formula  space group  system  measured  functional  result
HgSTe4  Pmmn, no. 59  under 1.5 GPa  -  r2SCAN meta-GGA  density 7.229 g/cm³; mean distance to the nearest neighbour 2.794 Å; shortest distance from Hg to its first shell of neighbours 2.935 Å; longest distance from Hg to its first shell of neighbours 3.117 Å; change in volume -13.99 %
In2O  Pn-3m, no. 224  -  In2O (phase not stated): density 6.99 g/cm³  DFT (PBE)  density 6.069 g/cm³; mean distance to the nearest neighbour 2.218 Å; lattice constant a 5.123 Å; mean distance from the In site to its 2 nearest neighbours 2.218 Å
PtZrTaNbS8  P2/m  -  -  PBE+D3(BJ)  density 5.819 g/cm³; mean distance to the nearest neighbour 2.452 Å; lattice constant a 5.998 Å; lattice constant b 3.465 Å; lattice constant c 11.21 Å; β of the conventional cell 90.28 °
cubic Laves phase CaPt2  -  -  a = 7.629 Å (C15 Cu2Mg type)  r2SCAN meta-GGA  density 12.72 g/cm³; mean distance to the nearest neighbour 2.864 Å; lattice constant a 7.660 Å; mean distance from the Pt site to its 6 nearest neighbours 2.708 Å
PbSi4C3Ge2  R3m  -  -  rev-vdW-DF2  density 5.427 g/cm³; mean distance to the nearest neighbour 2.107 Å; lattice constant a 3.171 Å; lattice constant c 52.78 Å; mean distance from the Pb site to its first shell of neighbours 2.418 Å
FeNbSe4  P2/m, no. 10  -  -  rev-vdW-DF2  density 6.330 g/cm³; mean distance to the nearest neighbour 2.460 Å; lattice constant a 5.730 Å; lattice constant b 3.427 Å; lattice constant c 6.209 Å; β of the conventional cell 90.96 °
BaSrBi2Sb2  Cm, no. 8  -  -  DFT (PBE)  density 6.547 g/cm³; mean distance to the nearest neighbour 3.269 Å; lattice constant a 10.18 Å; lattice constant b 4.447 Å; lattice constant c 10.21 Å; β of the conventional cell 103.3 °
La2BiInO6  P-6m2, no. 187  -  -  DFT (PBE)  density 6.773 g/cm³; mean distance to the nearest neighbour 2.267 Å; lattice constant a 3.924 Å; lattice constant c 12.82 Å; mean distance from the In site to its 2 nearest neighbours 2.086 Å